Relaxed structures from a DFT study of these cases:
- Mo(CO)6 adsorbed on a full inhibitor layer of 1,3-dimethylimidazol-2-ylidene (bound by IMe → C5H7N2* + ½ H2; 3.4 per nm²) on bare TiN(100)
- the reaction Mo(CO)6 → Mo(CO)5* + CO* at a full inhibitor layer of 1,3-dimethylimidazol-2-ylidene (bound by IMe → C5H7N2* + ½ H2; 3.4 per nm²) on bare TiN(100)
- the reaction [C5H7N2]* + Mo(CO)6 → [C5H7N2]Mo(CO)5* + CO at a full inhibitor layer of 1,3-dimethylimidazol-2-ylidene (bound by IMe → C5H7N2* + ½ H2; 3.4 per nm²) on bare TiN(100)
- Mo(CO)6 adsorbed on a full inhibitor layer of 1,3-dimethylimidazol-2-ylidene (bound by IMe → C5H7N2* + ½ H2; 3.4 per nm²), less one molecule per cell, on bare TiN(100)
- the reaction Mo(CO)6 → Mo(CO)5* + CO* at a full inhibitor layer of 1,3-dimethylimidazol-2-ylidene (bound by IMe → C5H7N2* + ½ H2; 3.4 per nm²), less one molecule per cell, on bare TiN(100)

They can include metastable forms and reference structures, such as a clean host or a free molecule. Learned potentials proposed many of the starting structures, and made any amorphous part.

A slab (C36H42MoN92O6Ti80, net moment 0.9 μB), relaxed in r2SCAN+rVV10 with the first 80 atoms held:
257
Lattice="13.3585 0 0 0 13.3585 0 0 0 27.5" pbc="T T F"
N 0 0 6
N 6.679 0 6
Ti 4.676 0.668 6
Ti 11.355 0.668 6
N 2.672 1.336 6
N 9.351 1.336 6
Ti 0.668 2.004 6
Ti 7.347 2.004 6
N 5.343 2.672 6
N 12.023 2.672 6
Ti 3.34 3.34 6
Ti 10.019 3.34 6
N 1.336 4.008 6
N 8.015 4.008 6
Ti 6.011 4.676 6
Ti 12.691 4.676 6
N 4.008 5.343 6
N 10.687 5.343 6
Ti 2.004 6.011 6
Ti 8.683 6.011 6
N 0 6.679 6
N 6.679 6.679 6
Ti 4.676 7.347 6
Ti 11.355 7.347 6
N 2.672 8.015 6
N 9.351 8.015 6
Ti 0.668 8.683 6
Ti 7.347 8.683 6
N 5.343 9.351 6
N 12.023 9.351 6
Ti 3.34 10.019 6
Ti 10.019 10.019 6
N 1.336 10.687 6
N 8.015 10.687 6
Ti 6.011 11.355 6
Ti 12.691 11.355 6
N 4.008 12.023 6
N 10.687 12.023 6
Ti 2.004 12.691 6
Ti 8.683 12.691 6
Ti 0 0 8.112
Ti 6.679 0 8.112
N 4.676 0.668 8.112
N 11.355 0.668 8.112
Ti 2.672 1.336 8.112
Ti 9.351 1.336 8.112
N 0.668 2.004 8.112
N 7.347 2.004 8.112
Ti 5.343 2.672 8.112
Ti 12.023 2.672 8.112
N 3.34 3.34 8.112
N 10.019 3.34 8.112
Ti 1.336 4.008 8.112
Ti 8.015 4.008 8.112
N 6.011 4.676 8.112
N 12.691 4.676 8.112
Ti 4.008 5.343 8.112
Ti 10.687 5.343 8.112
N 2.004 6.011 8.112
N 8.683 6.011 8.112
Ti 0 6.679 8.112
Ti 6.679 6.679 8.112
N 4.676 7.347 8.112
N 11.355 7.347 8.112
Ti 2.672 8.015 8.112
Ti 9.351 8.015 8.112
N 0.668 8.683 8.112
N 7.347 8.683 8.112
Ti 5.343 9.351 8.112
Ti 12.023 9.351 8.112
N 3.34 10.019 8.112
N 10.019 10.019 8.112
Ti 1.336 10.687 8.112
Ti 8.015 10.687 8.112
N 6.011 11.355 8.112
N 12.691 11.355 8.112
Ti 4.008 12.023 8.112
Ti 10.687 12.023 8.112
N 2.004 12.691 8.112
N 8.683 12.691 8.112
Ti 4.699 0.648 10.236
Ti 11.377 0.652 10.243
N 2.67 1.33 10.245
N 9.35 1.342 10.242
Ti 0.642 2.016 10.25
Ti 7.309 1.995 10.232
N 5.335 2.668 10.247
N 12.02 2.665 10.244
Ti 3.357 3.352 10.237
Ti 10.057 3.366 10.246
N 1.336 3.997 10.238
N 8.012 4.004 10.245
Ti 5.982 4.679 10.245
Ti 12.684 4.654 10.236
N 4.006 5.344 10.243
N 10.681 5.344 10.212
Ti 2.018 5.969 10.228
Ti 8.668 6.015 10.249
N 0.007 6.681 10.238
N 6.679 6.68 10.241
Ti 4.695 7.334 10.24
Ti 11.34 7.313 10.241
N 2.678 8.013 10.24
N 9.345 8.024 10.245
Ti 0.682 8.722 10.224
Ti 7.325 8.697 10.239
N 5.344 9.349 10.244
N 12.022 9.354 10.231
Ti 3.367 10.043 10.234
Ti 10.015 10.053 10.227
N 1.344 10.688 10.243
N 8.012 10.686 10.234
Ti 6.016 11.362 10.249
Ti 12.702 11.385 10.236
N 4.007 12.026 10.243
N 10.69 12.031 10.234
Ti 1.988 12.66 10.249
Ti 8.669 12.674 10.231
N 0.008 0.009 10.257
N 6.685 13.354 10.25
Ti 2.671 1.331 12.221
Ti 9.35 1.345 12.22
Ti 8.011 4.014 12.231
Ti 0.011 6.687 12.213
Ti 2.667 8.011 12.219
Ti 9.35 8.027 12.234
Ti 12.032 9.346 12.214
N 11.34 0.682 12.345
N 3.316 3.318 12.324
N 6.019 4.666 12.348
N 12.704 4.69 12.292
Ti 10.682 5.37 12.332
N 4.654 7.341 12.331
N 7.362 8.692 12.336
N 3.352 9.997 12.321
N 10.034 10.012 12.344
N 12.697 11.34 12.339
N 6.009 11.351 12.339
N 8.703 12.71 12.308
Ti 13.35 0.004 12.428
N 4.672 0.659 12.352
N 0.678 1.999 12.364
N 7.354 2.014 12.374
Ti 5.344 2.671 12.429
Ti 12.017 2.68 12.392
N 9.998 3.333 12.364
Ti 1.307 4.004 12.433
Ti 3.996 5.324 12.393
N 1.994 6.022 12.353
N 8.664 6.021 12.369
Ti 6.68 6.68 12.389
N 11.369 7.388 12.357
N 0.671 8.67 12.368
Ti 5.352 9.329 12.432
Ti 1.344 10.682 12.393
Ti 8.036 10.698 12.368
Ti 4.006 12.004 12.424
Ti 10.707 12.028 12.408
N 2.004 12.704 12.351
Ti 6.686 13.354 12.44
C 10.964 5.688 14.429
C 5.051 2.717 14.629
C 12.165 2.931 14.603
C 1.011 4.144 14.617
C 4.031 5.031 14.62
C 6.548 6.905 14.608
H 3.393 7.59 14.596
C 5.409 9.152 14.627
C 1.666 10.679 14.611
C 8.022 10.935 14.568
C 3.849 11.935 14.611
C 10.834 12.04 14.594
C 6.954 13.223 14.637
H 10.159 1.162 14.658
H 1.798 1.446 14.686
H 7.089 4.261 14.667
H 8.556 8.213 14.675
H 12.477 9.954 14.663
C 13.056 13.244 14.681
H 4.378 1.879 14.85
H 7.616 0.693 14.923
H 0.977 5.214 14.855
H 10.152 9.007 14.898
H 10.763 11.009 14.949
H 3.78 12.983 14.917
H 4.405 9.258 15.043
H 5.971 10.017 14.978
H 4.775 11.554 15.041
H 9.947 12.536 14.998
H 6 0.052 15.141
H 9.256 2.644 15.096
H 8.686 4.963 15.093
H 5.979 2.494 15.169
N 13.182 3.56 15.239
H 1.879 3.748 15.152
H 13.175 8.379 15.164
N 2.752 11.198 15.239
N 7.523 12.007 15.234
N 4.461 3.908 15.253
H 1.84 7.003 15.285
N 6.022 7.978 15.251
C 9.162 8.845 15.331
N 11.989 12.633 15.261
C 10.029 1.941 15.411
C 7.652 4.826 15.414
C 2.916 7.102 15.445
C 13.035 9.427 15.439
O 11.242 6.041 15.483
N 8.484 10.109 15.548
N 11.296 2.611 15.604
N 3.538 5.809 15.624
N 7.003 6.105 15.611
N 0.943 10.105 15.614
N 0.439 0.305 15.748
C 1.671 1.056 15.696
H 2.515 0.429 15.977
H 9.727 1.462 16.342
H 3.083 7.714 16.33
H 9.279 8.333 16.289
H 1.61 1.904 16.378
H 7.644 4.275 16.352
H 12.465 9.473 16.368
C 12.947 3.636 16.598
C 4.221 3.987 16.612
C 6.161 7.849 16.619
C 2.705 10.939 16.596
C 7.674 11.845 16.598
C 12.078 12.659 16.638
C 11.758 3.032 16.831
C 3.635 5.185 16.847
C 6.783 6.667 16.849
C 1.563 10.249 16.836
C 8.283 10.651 16.799
C 13.22 13.309 16.947
H 4.503 3.194 17.283
H 0.275 4.131 17.263
H 5.822 8.611 17.299
H 3.482 11.274 17.261
H 11.327 12.208 17.264
H 7.334 12.59 17.297
O 0.3 6.89 17.596
H 11.202 2.878 17.739
H 1.13 9.869 17.747
H 8.584 10.139 17.698
H 3.295 5.651 17.756
H 7.082 6.184 17.763
H 0.31 0.193 17.895
O 9.502 4.878 18.14
C 12.634 7.161 18.07
C 10.027 5.879 18.399
Mo 10.848 7.668 18.886
C 11.52 9.569 19.139
O 11.903 10.653 19.275
C 8.969 8.216 19.436
O 7.886 8.508 19.719
C 11.355 7.122 20.685
O 11.659 6.792 21.75

A slab (C31H35MoN90O6Ti80), relaxed in r2SCAN+rVV10 with the first 80 atoms held:
243
Lattice="13.3585 0 0 0 13.3585 0 0 0 27.5" pbc="T T F"
N 0 0 6
N 6.679 0 6
Ti 4.676 0.668 6
Ti 11.355 0.668 6
N 2.672 1.336 6
N 9.351 1.336 6
Ti 0.668 2.004 6
Ti 7.347 2.004 6
N 5.343 2.672 6
N 12.023 2.672 6
Ti 3.34 3.34 6
Ti 10.019 3.34 6
N 1.336 4.008 6
N 8.015 4.008 6
Ti 6.011 4.676 6
Ti 12.691 4.676 6
N 4.008 5.343 6
N 10.687 5.343 6
Ti 2.004 6.011 6
Ti 8.683 6.011 6
N 0 6.679 6
N 6.679 6.679 6
Ti 4.676 7.347 6
Ti 11.355 7.347 6
N 2.672 8.015 6
N 9.351 8.015 6
Ti 0.668 8.683 6
Ti 7.347 8.683 6
N 5.343 9.351 6
N 12.023 9.351 6
Ti 3.34 10.019 6
Ti 10.019 10.019 6
N 1.336 10.687 6
N 8.015 10.687 6
Ti 6.011 11.355 6
Ti 12.691 11.355 6
N 4.008 12.023 6
N 10.687 12.023 6
Ti 2.004 12.691 6
Ti 8.683 12.691 6
Ti 0 0 8.112
Ti 6.679 0 8.112
N 4.676 0.668 8.112
N 11.355 0.668 8.112
Ti 2.672 1.336 8.112
Ti 9.351 1.336 8.112
N 0.668 2.004 8.112
N 7.347 2.004 8.112
Ti 5.343 2.672 8.112
Ti 12.023 2.672 8.112
N 3.34 3.34 8.112
N 10.019 3.34 8.112
Ti 1.336 4.008 8.112
Ti 8.015 4.008 8.112
N 6.011 4.676 8.112
N 12.691 4.676 8.112
Ti 4.008 5.343 8.112
Ti 10.687 5.343 8.112
N 2.004 6.011 8.112
N 8.683 6.011 8.112
Ti 0 6.679 8.112
Ti 6.679 6.679 8.112
N 4.676 7.347 8.112
N 11.355 7.347 8.112
Ti 2.672 8.015 8.112
Ti 9.351 8.015 8.112
N 0.668 8.683 8.112
N 7.347 8.683 8.112
Ti 5.343 9.351 8.112
Ti 12.023 9.351 8.112
N 3.34 10.019 8.112
N 10.019 10.019 8.112
Ti 1.336 10.687 8.112
Ti 8.015 10.687 8.112
N 6.011 11.355 8.112
N 12.691 11.355 8.112
Ti 4.008 12.023 8.112
Ti 10.687 12.023 8.112
N 2.004 12.691 8.112
N 8.683 12.691 8.112
N 0.007 0.004 10.247
N 6.684 0.003 10.248
Ti 4.69 0.656 10.24
Ti 11.377 0.653 10.245
N 9.349 1.337 10.24
Ti 7.307 1.987 10.228
N 5.332 2.665 10.248
N 12.022 2.663 10.24
Ti 10.055 3.345 10.236
Ti 3.351 3.356 10.241
N 1.336 3.998 10.244
N 8.012 4 10.242
Ti 12.696 4.649 10.227
Ti 5.979 4.663 10.235
N 4.005 5.34 10.232
N 10.685 5.342 10.247
Ti 2.015 5.973 10.227
Ti 8.67 6.014 10.231
N 0.004 6.68 10.234
N 6.678 6.679 10.247
Ti 4.676 7.315 10.235
Ti 11.342 7.332 10.227
N 2.677 8.013 10.236
N 9.352 8.023 10.232
Ti 0.684 8.713 10.227
Ti 7.361 8.702 10.234
N 5.345 9.352 10.238
N 12.023 9.353 10.232
Ti 3.336 10.054 10.222
Ti 10.014 10.052 10.231
N 1.336 10.688 10.241
N 8.012 10.69 10.23
Ti 6.02 11.391 10.235
Ti 12.703 11.376 10.242
N 4.007 12.029 10.245
N 10.69 12.028 10.24
Ti 8.674 12.672 10.237
N 2.668 1.332 10.252
Ti 0.643 2.014 10.254
Ti 1.991 12.663 10.253
Ti 2.666 1.33 12.235
Ti 9.354 1.343 12.219
Ti 8.014 4.006 12.219
Ti 13.356 6.682 12.209
Ti 2.675 8.007 12.217
Ti 9.352 8.021 12.223
Ti 5.351 9.344 12.213
Ti 12.031 9.342 12.212
N 11.339 0.677 12.345
N 3.316 3.326 12.334
N 6.028 4.672 12.334
N 12.682 4.704 12.313
Ti 10.673 5.356 12.285
Ti 6.681 6.68 12.28
N 3.361 9.989 12.313
N 12.692 11.328 12.34
N 6.005 11.35 12.318
N 8.7 12.71 12.317
Ti 6.675 0.003 12.43
N 4.665 0.663 12.374
N 0.679 2 12.361
N 7.353 2.017 12.366
Ti 5.336 2.686 12.432
Ti 12.027 2.69 12.381
N 10.002 3.343 12.37
Ti 1.323 4.01 12.422
Ti 4.006 5.347 12.368
N 1.994 6.025 12.351
N 8.678 6.012 12.369
N 4.677 7.358 12.371
N 11.358 7.357 12.389
N 0.669 8.663 12.372
N 7.345 8.682 12.369
N 10.029 10.008 12.352
Ti 1.359 10.668 12.388
Ti 8.014 10.695 12.361
Ti 4.003 12.007 12.423
Ti 10.696 12.019 12.415
N 2.011 12.696 12.366
Ti 13.343 13.347 12.392
H 8.471 8.292 14.536
H 10.279 1.105 14.569
C 5.149 2.842 14.634
C 12.232 2.912 14.595
C 1.046 4.189 14.629
C 4.112 5.143 14.576
H 12.498 9.977 14.646
C 1.709 10.596 14.622
C 7.912 10.944 14.561
C 4.006 11.649 14.625
C 10.844 12.026 14.629
C 13.086 13.183 14.612
C 6.934 13.261 14.631
H 2.255 7.244 14.739
H 1.664 1.798 14.822
H 0.954 5.267 14.827
O 10.457 5.382 14.777
O 6.769 6.503 14.766
H 4.865 10.991 14.819
H 2.51 0.224 14.881
H 7.645 0.696 14.898
H 3.892 7.959 14.851
H 10.056 9.05 14.883
H 4.549 1.994 14.99
H 10.78 10.994 14.984
H 9.357 2.55 15.093
H 6.146 2.711 15.066
H 9.971 12.523 15.063
H 6.004 0.151 15.152
N 13.237 3.551 15.246
H 1.923 3.858 15.196
N 4.579 4.055 15.237
H 13.117 8.387 15.183
N 7.449 12.025 15.234
H 4.212 12.562 15.194
C 3.162 7.315 15.348
C 9.05 8.864 15.265
N 2.838 11.015 15.252
N 12.034 12.613 15.254
C 1.824 0.89 15.405
C 10.138 1.835 15.366
C 13.018 9.444 15.443
N 8.362 10.106 15.533
N 0.556 0.22 15.617
N 11.397 2.507 15.59
N 3.715 5.994 15.563
N 0.951 10.066 15.627
C 9.804 5.29 15.73
C 7.279 6.072 15.715
H 9.112 8.28 16.176
H 9.841 1.304 16.27
H 2.901 7.756 16.308
H 2.251 1.162 16.37
H 12.434 9.545 16.358
C 13.024 3.542 16.61
C 4.461 4.223 16.602
C 2.776 10.755 16.607
C 7.612 11.861 16.595
C 12.212 12.653 16.624
C 11.861 2.882 16.829
C 3.917 5.448 16.811
C 1.585 10.155 16.847
C 8.194 10.65 16.789
C 0.042 13.261 16.854
C 7.783 3.363 17.12
O 7.453 2.274 17.274
H 4.777 3.463 17.295
H 0.367 3.991 17.293
Mo 8.412 5.308 17.273
H 3.582 11.024 17.269
H 11.473 12.256 17.3
H 7.302 12.619 17.293
H 11.351 2.621 17.739
H 3.677 5.974 17.72
H 8.49 10.133 17.686
H 0.556 0.142 17.768
H 1.129 9.81 17.76
C 9.069 7.064 18.074
C 6.895 5.491 18.623
C 9.646 4.558 18.715
O 9.448 7.958 18.696
O 6.055 5.611 19.397
O 10.31 4.165 19.568

A slab (C31H35MoN90O6Ti80), relaxed in r2SCAN+rVV10 with the first 80 atoms held:
243
Lattice="13.3585 0 0 0 13.3585 0 0 0 27.5" pbc="T T F"
N 0 0 6
N 6.679 0 6
Ti 4.676 0.668 6
Ti 11.355 0.668 6
N 2.672 1.336 6
N 9.351 1.336 6
Ti 0.668 2.004 6
Ti 7.347 2.004 6
N 5.343 2.672 6
N 12.023 2.672 6
Ti 3.34 3.34 6
Ti 10.019 3.34 6
N 1.336 4.008 6
N 8.015 4.008 6
Ti 6.011 4.676 6
Ti 12.691 4.676 6
N 4.008 5.343 6
N 10.687 5.343 6
Ti 2.004 6.011 6
Ti 8.683 6.011 6
N 0 6.679 6
N 6.679 6.679 6
Ti 4.676 7.347 6
Ti 11.355 7.347 6
N 2.672 8.015 6
N 9.351 8.015 6
Ti 0.668 8.683 6
Ti 7.347 8.683 6
N 5.343 9.351 6
N 12.023 9.351 6
Ti 3.34 10.019 6
Ti 10.019 10.019 6
N 1.336 10.687 6
N 8.015 10.687 6
Ti 6.011 11.355 6
Ti 12.691 11.355 6
N 4.008 12.023 6
N 10.687 12.023 6
Ti 2.004 12.691 6
Ti 8.683 12.691 6
Ti 0 0 8.112
Ti 6.679 0 8.112
N 4.676 0.668 8.112
N 11.355 0.668 8.112
Ti 2.672 1.336 8.112
Ti 9.351 1.336 8.112
N 0.668 2.004 8.112
N 7.347 2.004 8.112
Ti 5.343 2.672 8.112
Ti 12.023 2.672 8.112
N 3.34 3.34 8.112
N 10.019 3.34 8.112
Ti 1.336 4.008 8.112
Ti 8.015 4.008 8.112
N 6.011 4.676 8.112
N 12.691 4.676 8.112
Ti 4.008 5.343 8.112
Ti 10.687 5.343 8.112
N 2.004 6.011 8.112
N 8.683 6.011 8.112
Ti 0 6.679 8.112
Ti 6.679 6.679 8.112
N 4.676 7.347 8.112
N 11.355 7.347 8.112
Ti 2.672 8.015 8.112
Ti 9.351 8.015 8.112
N 0.668 8.683 8.112
N 7.347 8.683 8.112
Ti 5.343 9.351 8.112
Ti 12.023 9.351 8.112
N 3.34 10.019 8.112
N 10.019 10.019 8.112
Ti 1.336 10.687 8.112
Ti 8.015 10.687 8.112
N 6.011 11.355 8.112
N 12.691 11.355 8.112
Ti 4.008 12.023 8.112
Ti 10.687 12.023 8.112
N 2.004 12.691 8.112
N 8.683 12.691 8.112
N 0.008 0.005 10.247
N 6.684 0.003 10.247
Ti 4.69 0.656 10.239
Ti 11.378 0.654 10.245
N 9.349 1.337 10.24
Ti 7.307 1.988 10.228
N 5.332 2.666 10.247
N 12.022 2.664 10.24
Ti 10.054 3.345 10.235
Ti 3.351 3.357 10.241
N 1.336 3.999 10.244
N 8.012 4 10.241
Ti 12.697 4.649 10.225
Ti 5.98 4.666 10.237
N 4.005 5.341 10.232
N 10.685 5.343 10.247
Ti 2.015 5.974 10.227
Ti 8.666 6.016 10.23
N 0.004 6.681 10.233
N 6.678 6.68 10.248
Ti 4.68 7.315 10.237
Ti 11.343 7.333 10.226
N 2.678 8.013 10.237
N 9.352 8.023 10.234
Ti 0.684 8.714 10.226
Ti 7.36 8.702 10.237
N 5.345 9.353 10.239
N 12.022 9.355 10.231
Ti 3.337 10.055 10.222
Ti 10.013 10.053 10.231
N 1.336 10.689 10.241
N 8.013 10.691 10.233
Ti 6.022 11.39 10.237
Ti 12.703 11.377 10.242
N 4.008 12.029 10.245
N 10.691 12.029 10.24
Ti 8.675 12.674 10.237
N 2.668 1.333 10.251
Ti 0.643 2.015 10.253
Ti 1.991 12.664 10.253
Ti 2.666 1.331 12.235
Ti 9.353 1.344 12.218
Ti 8.014 4.007 12.218
Ti 13.356 6.683 12.208
Ti 2.675 8.008 12.217
Ti 9.348 8.017 12.224
Ti 5.353 9.346 12.216
Ti 12.033 9.343 12.21
N 11.339 0.679 12.345
N 3.315 3.326 12.334
N 6.027 4.67 12.332
N 12.68 4.705 12.312
Ti 10.674 5.358 12.28
N 1.994 6.027 12.349
Ti 6.679 6.684 12.293
N 3.361 9.99 12.314
N 10.032 10.011 12.349
N 12.693 11.329 12.34
N 6.007 11.351 12.321
N 8.701 12.711 12.317
Ti 6.674 0.001 12.428
N 4.664 0.664 12.371
N 0.679 2.002 12.362
N 7.353 2.018 12.367
Ti 5.336 2.687 12.432
Ti 12.026 2.691 12.38
N 10.002 3.345 12.369
Ti 1.321 4.01 12.422
Ti 4.005 5.347 12.367
N 8.681 6.011 12.367
N 4.675 7.36 12.37
N 11.358 7.357 12.389
N 0.669 8.664 12.371
N 7.35 8.685 12.378
Ti 1.358 10.67 12.387
Ti 8.017 10.694 12.368
Ti 4.002 12.007 12.423
Ti 10.699 12.024 12.415
N 2.011 12.697 12.366
Ti 13.345 13.349 12.391
H 9.916 9.146 14.54
H 10.268 1.118 14.57
C 5.143 2.84 14.632
C 12.221 2.923 14.594
C 1.034 4.2 14.627
C 4.098 5.137 14.574
H 12.492 9.988 14.638
C 1.703 10.6 14.62
C 7.931 10.954 14.574
C 4 11.652 14.626
C 10.848 12.04 14.632
C 13.091 13.195 14.611
C 6.916 13.258 14.626
O 6.75 6.499 14.671
H 1.674 1.823 14.836
H 0.942 5.279 14.819
O 10.441 5.402 14.802
H 2.202 7.245 14.788
H 3.859 7.92 14.797
H 4.859 10.996 14.823
H 2.504 0.24 14.856
H 7.624 0.694 14.896
H 4.567 1.979 14.997
H 8.516 8.127 14.969
H 10.79 11.012 14.997
H 5.983 0.148 15.139
H 9.341 2.563 15.085
H 6.147 2.737 15.057
H 9.973 12.537 15.061
N 13.221 3.568 15.244
H 1.907 3.872 15.202
N 4.546 4.04 15.234
H 13.1 8.397 15.185
N 7.43 12.025 15.236
H 4.202 12.567 15.194
C 3.142 7.306 15.347
C 9.166 8.935 15.305
N 2.831 11.018 15.252
N 12.035 12.635 15.254
C 1.831 0.903 15.4
C 10.123 1.851 15.364
C 13.007 9.456 15.439
N 0.56 0.239 15.614
N 11.379 2.527 15.588
N 3.684 5.98 15.562
C 7.209 6.048 15.64
N 0.943 10.073 15.624
N 8.406 10.141 15.557
C 9.744 5.307 15.724
H 9.673 8.634 16.217
H 9.824 1.323 16.269
H 2.945 7.775 16.309
H 2.272 1.151 16.365
H 12.421 9.566 16.352
C 12.998 3.578 16.607
C 4.393 4.193 16.598
C 2.766 10.76 16.607
C 7.587 11.877 16.599
C 12.209 12.688 16.625
C 11.833 2.92 16.826
C 3.849 5.417 16.808
C 1.574 10.163 16.846
C 8.207 10.688 16.807
C 0.041 13.294 16.852
C 7.739 3.338 17.106
Mo 8.314 5.306 17.225
O 7.436 2.245 17.285
H 4.695 3.426 17.29
H 0.336 4.034 17.289
H 3.571 11.03 17.27
H 11.466 12.3 17.301
H 7.254 12.634 17.288
H 11.317 2.671 17.736
H 3.59 5.934 17.716
H 8.516 10.191 17.71
H 0.552 0.183 17.766
H 1.116 9.82 17.758
C 8.887 7.097 18.002
C 6.79 5.459 18.577
O 9.212 8.012 18.622
C 9.562 4.615 18.682
O 5.964 5.565 19.368
O 10.245 4.253 19.534
